Calculations on the reaction Ru(chd)(CO)3 → C9H7O3Ru* + H* (by C-H scission; Ru(chd)(CO)3 = tricarbonyl(1,3-cyclohexadiene)ruthenium) at a full inhibitor layer of butanal (bound by butanal → C4H7O* + ½ H2; 3.8 per nm²), less one molecule per cell, on clean Ru(0001) (simulation cell cross-section 1.57 nm²) with optB88-vdW//r2SCAN+rVV10 (remark: not checked against measurements; an unconfirmed saddle; the inhibitors move aside, over an unknown barrier) yield an energy of the transition state with respect to the separated reactants of 0.00 eV, a reaction barrier from the adsorbed state of 0.88 eV and a change in transition-state energy on inhibition, inhibited minus uninhibited, most favourable site on each surface of 2.14 eV.
With rev-vdW-DF2, we obtain for CH₂ adsorbed on F-precovered Ir(111) with 13.6 F atoms per nm² (cell cross-section 1.03 nm^2) a sum of net atomic Bader charges over the adsorbate of 0.32 e, a work function change upon adsorption, ΔΦ of -0.50 eV and a highest-frequency harmonic mode of the adsorbate of 3073 cm-1.
Calculations on Sn₂Ta (#70) (r²SCAN geometry, a < b < c setting) with r2SCAN + Boltzmann transport with a constant mean free path (remark: this method missed its lab check; the bands' parts of the mean Hall coefficient nearly cancel, so unequal scattering could change even its sign) yield a 295 K ordinary Hall coeff. (low field, B along a, − for electrons, + for holes) of -3.95 ×10⁻¹⁰ m³/C, an ordinary low-field Hall coefficient RH for B ∥ b at 295 K (negative for electrons) of -0.190 ×10⁻¹⁰ m³/C, an ordinary weak-field Hall coefficient at 295 K with the field along the c axis (negative for electron-like carriers) of 1.49 ×10⁻¹⁰ m³/C and an ordinary RH at 295 K (low-field limit, directional average, negative if electron-like) of -0.884 ×10⁻¹⁰ m³/C.
With ωB97M(2) with measured sublimation enthalpies, we obtain for the reaction MoO2F2(g) + 1/4 (CH3)3CNH2(g) → Mo(s) + CO2(g) + 1/4 NH3(g) + 2 HF(g) (remark: the same calculation in ωB97M-V missed its lab check) a heat of reaction at 298 K (ΔH) of 0.82 eV.
Calculations on Ni in place of one Si atom in the top plane of the Si-terminated MnP-type RhSi(011) surface (indexed with b < a < c) with BEEF-vdW on rescaled rev-vdW-DF2 geometries (remark: the same calculation in rev-vdW-DF2 missed its lab check on pure metals) yield a formation energy of substitutional Ni with respect to elemental solid Si and ferromagnetic bulk Ni of 2.03 eV and a segregation energy relative to the equivalent site 4.2 Å below the surface (negative if this site is favored) of -0.49 eV.
With DD-r2SCAN + one-dimensional multiphonon theory with HSE06 coupling, we obtain for Mn incorporated on the Zn sublattice in wurtzite zinc oxide (#186) (μ_tot(q = +2) = 3 μB, μ_tot(q = +1) = 4 μB) (remark: the carrier changes its orbital on the way; from an extrapolated curve; other routes probably dominate; such values missed their lab check badly, and real capture can be far faster) an electron capture cross section by direct multiphonon emission at room temperature for the defect in charge state +2 of 6.6e-23 cm².
With r2SCAN meta-GGA, we obtain for RuAl (ruthenium aluminide) (#221) (relaxed (110)[001] shear, constant hydrostatic P = 8 GPa, stress and strain measured from the pressurized state) (remark: run without spin, though a magnetic state lies lower at the highest stress; past the first instability in r2SCAN) a shortest Ru–Al bond length at peak stress among bonds present in the unstrained crystal of 2.41 Å, a maximum Ru–Al bond length at peak stress (bonds as defined in the unstrained crystal) of 2.96 Å, a minimum Ru–Ru distance at maximum stress among atoms that are neighbors in the unstrained crystal of 2.92 Å, a largest separation of initially neighboring ruthenium atoms at the highest stress reached of 3.06 Å, a minimum Al–Al distance at maximum stress among atoms that are neighbors in the unstrained crystal of 2.92 Å and a largest separation of initially neighboring aluminum atoms at the highest stress reached of 3.06 Å.
Calculations on an extra Ru atom in amorphous Ru70Ta30 (relaxed from the largest voids, mean over sites) with PBEsol on r2SCAN geometries (remark: the same calculation in r2SCAN missed its lab check; a learned potential made the glass; other atoms move most in some hops; single hops understate the barrier to diffusion) yield a lowest single-hop migration barrier of 1.84 eV.
Calculations on CHCHNH₂(ads) on NiSi₂(111) with Si termination with rev-vdW-DF2 (remark: this method missed its lab check) yield a formation energy w.r.t. CH₄(g) + NH₃(g) + H₂(g) of 2.11 eV.
With DLPNO-CCSD(T)/CBS//B3LYP-D4 plus ωB97M-V/SMD solvation with no outer waters and a literature proton hydration energy, we obtain for the aqueous-phase conversion of [TeO₂(OH)]⁻ to [TeO₂(OH)₂]²⁻ that consumes H₂O and liberates H⁺ (remark: the same calculation in ωB97M-V/SMD missed its lab check; the method's mean absolute error on like measurements is 4.4 log units) an ionisation constant pKa at 25 °C of 23.4.
Calculations on interstitial P in TiSi2 (Cmcm) with GGA-PBEsol (remark: not checked against measurements; a host atom left its site as it relaxed) yield a formation energy relative to the most stable P site in the extreme Ti-rich limit, where a native defect has zero formation energy of 5.79 eV, a formation energy relative to the most stable P site in the extreme Si-rich limit, where a native defect has zero formation energy of 4.53 eV and a formation energy relative to the most stable P site, at the midpoint of the chemical potential range of 5.16 eV.
Calculations on a free-standing (01-11) film of 6 cation layers cut from hexagonal (P-3m1) La2O3 (indexed on a 3.9 × 3.9 × 6.1 Å cell, at -2% biaxial strain, bare) with r2SCAN on r2SCAN+rVV10 geometries (remark: not checked against measurements) yield a γ_surf (mean of both faces, relative to the equally strained crystal) of 0.72 J m-2, an energy relative to the bulk hexagonal (P-3m1) phase without strain of 214.1 meV per cation, an energy of the equally strained crystal that it was cut from relative to the bulk hexagonal (P-3m1) phase without strain of 17.4 meV per cation and an absolute vacuum-level difference between the two surfaces of 0.00 eV.
Calculations on the reaction N-H* + Hf(OtBu)4 → N-Hf(OtBu)3* + tBuOH (Hf(OtBu)4 = tetrakis(tert-butoxo)hafnium) at a full inhibitor layer of acetylacetone (enol) (bound by Hacac + NH2* → C5H7O2* + NH3; 3.4 per nm²) on amorphous Si₃N₄ with surface densities of 4.3 NH₂ and 4.3 NH per nm² (simulation cell cross-section 1.16 nm²) with ωB97M-V//r2SCAN+rVV10 (remark: not checked against measurements; from a constrained structure, not a true saddle; its edge-sharing tetrahedra may be unusually reactive; one patch of a glass that a learned potential made; other bonds change too; the slab has a lower form) yield an energy of the transition state with respect to the separated reactants of 6.71 eV and a change in transition-state energy on inhibition, inhibited minus uninhibited, most favourable site on each surface of 7.79 eV.
With GGA-PBEsol, we obtain for the band of the scissor of PH2 bonded to Si (one mode per cell) at the reacting site after the step PH3(g) → PH2* + H* (at the two atoms of one dimer (bare Si and bare Si)) on Si(001)-2×1 surface without adsorbates (supercell cross-section 2.4 nm²) (remark: not checked against measurements; the product may have lower forms; rough, from few k-points) an in-plane IR intensity per cell (x + y) of 32 km/mol.
With r2SCAN meta-GGA, we obtain for a Zn atom (bonded to 4 O; to 5 O without the defect; 2.38 Å from the defect) at interstitial H (charge +1; as a hydroxyl; nearest metals Zn at 2.4 Å, In at 2.5 Å, Zn at 2.6 Å, In at 2.7 Å and Zn at 2.7 Å) in a-InZnO (In:Zn = 1:1) (remark: not checked against measurements; a learned potential made the glass; includes a lasting rearrangement of the glass; without the cell's charged background, about 0.2 eV higher per unit of positive charge; with the core hole its sign may differ) a Zn 1s XPS binding energy shift (initial-state approximation) referenced to the mean of all Zn sites in the defect-free film of -0.52 eV and an initial-state Zn 1s core-level binding energy shift relative to the same atom in the defect-free structure of -0.24 eV.
Calculations on Ruddlesden-Popper Sr₂TiO₄ with 2 Sr replaced by La and 2 Ti replaced by Al per 4 formula units (lowest arrangement found, stress-free, space group Pmma, the ideal Ruddlesden-Popper cell's axes a ≤ b, single domain at 0 K and fixed strain) with r2SCAN+rVV10 with PBEsol's Born charges and ε∞ (remark: this method missed its lab check) yield a dielectric constant along b between fields of ±1 MV/cm of 26.2, a P_ind along b at 1 MV/cm of 2.23 μC cm⁻² and a Wst (1 MV/cm, E ∥ b) of 1.11 J/cm³.
With LAK, we obtain for O_i in an m-HfO₂(010) stack with Mo(110) electrodes on both sides (embedded 3.4 Å in the electrode at interface 1, 9.4×10¹³ cm⁻²) (remark: one site in one model; only its sign was checked against measurements) a shift of the metal/oxide barrier for electrons (positive toward higher effective work function) of 0.01 eV.
With r2SCAN-D4//ωB97X-D3(BJ), we obtain for the gas-phase dissociative ionization e⁻ + Ru(Me-amd)(CO) → Ru(Me-amd)⁺ + CO + 2 e⁻ (Me-amd: N,N'-dimethylacetamidinato) (remark: not checked against measurements) a thermodynamic threshold energy at 0 K of 8.65 eV.
Calculations on Ti at the coincidence interface of Cu(111) with Ti(0001) (one impurity atom per 0.66 nm², near-coincidence match of 4:3 surface cells, in-plane rotation 30°, misfit accommodated by straining the titanium -0.6% and -0.6%) with r2SCAN meta-GGA (remark: not checked against measurements; an idealized interface, with no sites tried inside the Ti; the conductor would break within itself first) yield an impurity segregation energy at the cleaved Ti surface with respect to a substitutional site in the Cu bulk (negative values favour segregation) of 0.66 eV.
Calculations on w-GaN:In with In at 41.7% of cation sites (cell and ions relaxed to zero stress, single Ga₂₈In₂₀N₄₈ SQS cell) with DFT-LDA (remark: not checked against measurements) yield a lattice constant a of 3.297 Å and a unit-cell edge c of 5.358 Å.
Calculations on a Zn atom (with a share of the trapped electrons; neighbours O at 1.96, 1.99 and 2.04 Å; nearest metal Zn at 2.48 Å; 2.11 Å from the defect) at an O vacancy holding one H (charge -1; as H on metal; the missing O was bonded to 1 In, 1 Ga and 2 Zn; nearest metals Zn at 1.6 Å, In at 1.6 Å, Zn at 2.1 Å, Zn at 2.4 Å and Ga at 2.9 Å) in amorphous In-Ga-Zn oxide (In:Ga:Zn = 1:1:4) with r2SCAN meta-GGA (remark: a learned potential made the glass; it may ionize in a larger cell; metals trap two of the electrons, and in HSE06 such forms are almost never as stable as charge +1) yield an increase in s-electron count within the atomic sphere relative to the same atom without the defect of 0.07.
Calculations on Mo incorporated on the B sublattice in c-boron nitride (q = +1, 2 unpaired spins) with r2SCAN meta-GGA yield a shortest Mo–N distance around Mo (×4) of 1.87 Å and a Mo–N bond-stretching force constant (4 nearest N neighbours) of 26.3 eV/Å².
With r2SCAN + T-matrix and Boltzmann transport, we obtain for Ca incorporated on the Si sublattice in 3C-silicon carbide (q = +1, S = 3/2, without phonon–carrier scattering, n_def = 1×10²⁰ cm⁻³) (remark: this method missed its lab check on dopants that give free carriers; the defect's scattering is probably a little low; leaves out scattering by the defect's spin or reorientation) a mean phonon-defect scattering rate at 2 THz (force-constant perturbation only) of 14 ns⁻¹, a mean phonon-defect scattering rate at 3 THz (force-constant perturbation only) of 85 ns⁻¹, a mean phonon-defect scattering rate at 4 THz (force-constant perturbation only) of 41 ns⁻¹, a mean phonon-defect scattering rate at 6 THz (force-constant perturbation only) of 84 ns⁻¹, a mean phonon-defect scattering rate at 8 THz (force-constant perturbation only) of 91 ns⁻¹ and a mean phonon-defect scattering rate at 12 THz (force-constant perturbation only) of 130 ns⁻¹.
With r2SCAN+rVV10, we obtain for aniline adsorbed on α-cristobalite SiO2(101) with 4.9 F per nm² (adsorbed without dissociation, 0.61/nm²) a deformation energy of the substrate of 0.03 eV, an E(adsorbate in adsorbed geometry) − E(relaxed free adsorbate) of 0.00 eV, a ΔE_int of the deformed adsorbate and slab of -0.52 eV and a change in nonlocal dispersion energy on adsorption of -0.27 eV.